According to DD-r2SCAN, S migration by the vacancy mechanism in alpha-Al2O3 [R-3c] (path: the lowest for long-range travel within one plane, on O's site, paired with a vacancy of O, charge 0) (remark: a rival form or path lies close; not checked against measurements) has a ΔP_min, lowest principal value of the transition-state elastic dipole tensor less the orientational average of the ground-state one (P > 0 for expansion) of 1.8 eV, an intermediate principal value of the saddle-point elastic dipole tensor relative to the orientation-averaged ground state (positive = expansive) of 10.2 eV and a largest principal value of the saddle-point elastic dipole tensor relative to the orientationally averaged ground-state dipole tensor (positive for lattice expansion) of 11.8 eV. According to PBEsol, arsenic interstitial migration in cubic scandium oxide (path: the lowest for long-range travel, charge -1) (remark: not checked against measurements) has a ΔP_min, lowest principal value of the transition-state elastic dipole tensor less the orientational average of the ground-state one (P > 0 for expansion) of -4.6 eV, an intermediate principal value of the saddle-point elastic dipole tensor relative to the orientation-averaged ground state (positive = expansive) of 5.6 eV and a largest principal value of the saddle-point elastic dipole tensor relative to the orientationally averaged ground-state dipole tensor (positive for lattice expansion) of 11.7 eV. At the PBEsol level, zinc interstitial migration in rhombohedral lanthanum aluminate [R-3c] (path: the lowest for long-range travel, charge +2) (remark: rough, as the host's stress is far from linear; not checked against measurements) shows a ΔP_min, lowest principal value of the transition-state elastic dipole tensor less the orientational average of the ground-state one (P > 0 for expansion) of -9.6 eV, an intermediate principal value of the saddle-point elastic dipole tensor relative to the orientation-averaged ground state (positive = expansive) of -6.7 eV and a largest principal value of the saddle-point elastic dipole tensor relative to the orientationally averaged ground-state dipole tensor (positive for lattice expansion) of 27.2 eV. At the PBEsol level, La migration by the interstitial mechanism in cubic Y2O3 [Ia-3] (path: the lowest for long-range travel, charge +3) (remark: not checked against measurements) shows a ΔP_min, lowest principal value of the transition-state elastic dipole tensor less the orientational average of the ground-state one (P > 0 for expansion) of -0.2 eV, an intermediate principal value of the saddle-point elastic dipole tensor relative to the orientation-averaged ground state (positive = expansive) of 7.8 eV and a largest principal value of the saddle-point elastic dipole tensor relative to the orientationally averaged ground-state dipole tensor (positive for lattice expansion) of 11.1 eV.